First-principles data

We ran r2SCAN meta-GGA on Rb₂Ca(TeO₃)₂ (space group #166) and found that its effective mass of electrons is 2.06 mₑ.